Mg5Zn3 (P63/mcm), Au substituting for Mg (8-fold site), 1 in 20 / r²SCAN+SOC (remark: doubtful: it includes the strain energy of another functional's geometry) / substitutional energy: -1.0 eV
ruthenium dinitride (Pnnm), Ru-site Li (Li_Ru), 1 in every 8 substituted / AM05 (remark: doubtful: it includes the strain energy of another functional's geometry) / substitutional energy: -0.5 eV
Sc₇CoCl₁₂ (R-3), Sc-site Ca (Ca_Sc) (next to 5 Cl and 1 Co), 1 in every 14 substituted / r²SCAN+rVV10 (remark: doubtful: it includes the strain energy of another functional's geometry) / substitutional energy: -0.1 eV
WTiMo₂S₈ (P3m1), Mo-site Nb (Nb_Mo) (site 1 of 2), 1 in every 6 substituted / SevenNet-l3i5 (machine-learned potential) (remark: doubtful: it includes the strain energy of another functional's geometry) / substitutional energy: -0.4 eV
EuHgGeSe4 (Ama2), Al substituting for Ge, 1 in 4 / DFT (PBEsol) / substitutional energy: -1.6 eV
LaAg₈Te₆ (R-3), Ag-site Sb (Sb_Ag) (7-fold site), 1 in every 16 substituted / r²SCAN+rVV10 / substitutional energy: 0.4 eV
orthorhombic lanthanum gallate, O-site C (C_O) (site 1 of 2), 1 in every 24 substituted / SevenNet-0 (machine-learned potential) / substitutional energy: 7.5 eV
beta-Mn-type Mo₃Al₂C, Al-site Si (Si_Al), 1 in every 8 substituted / SCAN (remark: doubtful: it includes the strain energy of another functional's geometry) / substitutional energy: 0.2 eV
Sr₂Au₃AgGa₄ (C222), Au-site Cu (Cu_Au) (5-fold site), 1 in every 9 substituted / DFT-LDA (remark: doubtful: it includes the strain energy of another functional's geometry) / substitutional energy: 0.8 eV
Na2CaPbCl6 (R3), S substituting for Cl (site 2 of 2), 1 in 18 / SevenNet-0+D3(BJ) (machine-learned potential) / substitutional energy: 2.6 eV
Zr₄SnSe₅Te₅ (P3m1), Te-site As (As_Te) (site 5 of 5), 1 in every 15 substituted / r2SCAN meta-GGA (remark: doubtful: it includes the strain energy of another functional's geometry) / substitutional energy: 1.3 eV
Au3In3BiSb2 (P3m1), Ga substituting for Au (next to 4 In and 4 Sb), 1 in 12 / r²SCAN+SOC (remark: doubtful: it includes the strain energy of another functional's geometry) / substitutional energy: 0.5 eV
LaMnIn₅ (P4/mmm), In-site Cd (Cd_In) (12-fold site), 1 in every 20 substituted / WC (remark: doubtful: it includes the strain energy of another functional's geometry) / substitutional energy: 0.1 eV
Cd₂HgTe₃ (Cc), Hg-site Pb (Pb_Hg), 1 in every 6 substituted / r²SCAN+rVV10+SOC (remark: doubtful: it includes the strain energy of another functional's geometry) / substitutional energy: 0.4 eV
HfSn₃S₂Se₆ (P2/m), S-site Cl (Cl_S), 1 in every 4 substituted / vdW-DF2 (remark: doubtful: it includes the strain energy of another functional's geometry) / substitutional energy: -1.2 eV
LiAlTe2 (I-42d), Cd substituting for Al, 1 in 16 / PBEsol+D3 (remark: doubtful: it includes the strain energy of another functional's geometry) / substitutional energy: 1.5 eV